We ran r2SCAN+D3(BJ)+SOC on orthorhombic Ti3Sn and found that its density of states within about 0.2 eV of the Fermi level is 0.883 states/eV per atom.

We ran optPBE-vdW on orthorhombic GeSi3C3Sn(0 1 0) surface [Amm2, orthorhombic] (6.9 Å thick) (remark: doubtful) and found that its density of states within about 0.2 eV of the Fermi level is 0.424 states/eV per atom.

We ran optB88-vdW on WPt3 [Pmmn] and found that its density of states within about 0.2 eV of the Fermi level is 0.621 states/eV per atom.

We ran HSE12 on LaIrRhSnP [P4/nmm] and found that its density of states within about 0.2 eV of the Fermi level is 0.263 states/eV per atom.

When tetragonal Zr4Ru(1 0 1) surface [I4/m, tetragonal] (12.1 Å thick) is calculated with HSEsol, the density of states within about 0.2 eV of the Fermi level is 0.768 states/eV per atom.

We ran DFT (PBEsol) on tetragonal V5Mo4Rh [P4/mmm, tetragonal] and found that its density of states within about 0.2 eV of the Fermi level is 0.780 states/eV per atom, its shear modulus (Hill average) is 79.04 GPa, its Young's modulus (Hill average) is 214.0 GPa, its elastic constant C11 is 392.1 GPa, its elastic constant C12 is 182.3 GPa and its elastic constant C13 is 157.4 GPa.

When the (001) surface of TiPdP [Pnma] (14.6 Å film) is calculated with HSE06 hybrid DFT, the density of states within about 0.2 eV of the Fermi level is 0.513 states/eV per atom.

We ran vdW-DF-cx on a (100) thin film of La2Rh2Pd (approximately 9 Å thick, indexed in the ordered unit cell, with Lu on the outermost La sites) and found that its density of states within about 0.2 eV of the Fermi level is 0.776 states/eV per atom.

When trigonal Cu2Al [P-3m1, trigonal] is calculated with DFT-LDA, the density of states within about 0.2 eV of the Fermi level is 0.219 states/eV per atom.

When the (101) surface of RhCoP [P4/nmm] (9.0 Å film) is calculated with HSE06 hybrid DFT, the density of states within about 0.2 eV of the Fermi level is 0.203 states/eV per atom, the spin polarisation near the Fermi level is 10.95 % and the largest spin moment on one atom is 1.778 μB.

We ran HISS on tetragonal ZrMn2B2 [I4/mmm, tetragonal] and found that its density of states within about 0.2 eV of the Fermi level is 0.324 states/eV per atom, its spin polarisation near the Fermi level is 30.34 % and its largest spin moment on one atom is 3.599 μB.

We ran vdW-DF-C09 on orthorhombic HfCoSi(0 1 0) surface [Pnma, orthorhombic] (3.8 Å thick) and found that its density of states within about 0.2 eV of the Fermi level is 0.976 states/eV per atom.

When hexagonal VW2CN2(11-20) surface [P-6m2, hexagonal] (4.3 Å thick) is calculated with optB88-vdW, the density of states within about 0.2 eV of the Fermi level is 0.837 states/eV per atom.

When Pt2Ag3 [I4/mmm] is calculated with HSE12, the density of states within about 0.2 eV of the Fermi level is 0.276 states/eV per atom.

When trigonal Sr2Ca4La(11-20) surface [P3m1, trigonal] (7.8 Å thick) is calculated with r2SCAN meta-GGA, the density of states within about 0.2 eV of the Fermi level is 1.429 states/eV per atom.

When rhombohedral Ru4Ir(10-11) surface [R-3m, rhombohedral] (4.6 Å thick) is calculated with DFT (PBEsol), the density of states within about 0.2 eV of the Fermi level is 1.560 states/eV per atom.

When orthorhombic Hf2ZrCoCu2Al3(0 1 0) surface [Amm2, orthorhombic] (11.1 Å thick) is calculated with DFT (PBEsol), the density of states within about 0.2 eV of the Fermi level is 0.722 states/eV per atom.

We ran HSE06 hybrid DFT on monoclinic Hf4NbC2N3(0 1 0) surface [Cm, monoclinic] (9.0 Å thick) and found that its density of states within about 0.2 eV of the Fermi level is 0.251 states/eV per atom.

When the (0 1 0) face of orthorhombic gersdorffite (NiAsS) (11.2 Å thick) is calculated with HSE12s, the density of states within about 0.2 eV of the Fermi level is 0.404 states/eV per atom.

When tetragonal ThPt2B2C(1 0 0) surface [I4/mmm, tetragonal] (3.8 Å thick) is calculated with DFT (PBEsol), the density of states within about 0.2 eV of the Fermi level is 0.488 states/eV per atom.

We ran GAM on tetragonal LaSc2Al2 [P4/mbm, tetragonal] and found that its density of states within about 0.2 eV of the Fermi level is 0.941 states/eV per atom.

We ran HSE06 hybrid DFT on a (100) film of SrScP (about 10 Å thick (on the ordered crystal's own axes), with Y for the outermost Sc) and found that its density of states within about 0.2 eV of the Fermi level is 0.461 states/eV per atom.

We ran DFT (PBEsol) on tetragonal Zr2RuGe2(1 0 0) surface [P4/mbm, tetragonal] (12.9 Å thick) and found that its density of states within about 0.2 eV of the Fermi level is 0.634 states/eV per atom.

We ran WC on the (100) surface of Co3Si [Pmmn] (7.9 Å film) and found that its density of states within about 0.2 eV of the Fermi level is 1.106 states/eV per atom, its spin polarisation near the Fermi level is -52.95 % and its largest spin moment on one atom is 1.321 μB.

When cubic Y2CuGa [Fm-3m, cubic] is calculated with DFT-LDA, the density of states within about 0.2 eV of the Fermi level is 0.824 states/eV per atom and the mean Fermi velocity is 2.265 10⁵ m/s.

When the (100) surface of Fe2PtNi [I-4m2] (5.5 Å film) is calculated with r2SCAN meta-GGA, the density of states within about 0.2 eV of the Fermi level is 0.682 states/eV per atom, the spin polarisation near the Fermi level is -54.49 % and the largest spin moment on one atom is 3.229 μB.

We ran r2SCAN meta-GGA on orthorhombic TaV4Ga3 [Immm, orthorhombic] and found that its density of states within about 0.2 eV of the Fermi level is 0.593 states/eV per atom.

When tetragonal Pd2NiAu(1 1 0) surface [P4/mmm, tetragonal] (3.9 Å thick) is calculated with HSE06 hybrid DFT (remark: doubtful: the cells may be in different spin or electronic states, so their differences needn't come from the stated change), the density of states within about 0.2 eV of the Fermi level is 0.282 states/eV per atom and the spin polarisation near the Fermi level is 5.46 %.

When cubic SrRhAs(0 0 1) surface [P2_13, cubic] (9.7 Å thick) is calculated with DFT (PBEsol), the density of states within about 0.2 eV of the Fermi level is 0.520 states/eV per atom.

We ran HSE06 hybrid DFT on tetragonal La2InGa(1 1 0) surface [P4/mmm, tetragonal] (10.7 Å thick) and found that its density of states within about 0.2 eV of the Fermi level is 0.598 states/eV per atom.

We ran r2SCAN meta-GGA on a (001) thin film of Cr2Rh5 (approximately 10 Å in thickness, {11-23}-oriented in the parent hexagonal frame, iridium in place of the outermost rhodium) (remark: doubtful) and found that its density of states within about 0.2 eV of the Fermi level is 1.011 states/eV per atom, its spin polarisation near the Fermi level is 31.19 % and its largest spin moment on one atom is 3.309 μB.

We ran r2SCAN meta-GGA on orthorhombic CaMg5Cu2 [Immm, orthorhombic] and found that its density of states within about 0.2 eV of the Fermi level is 0.448 states/eV per atom.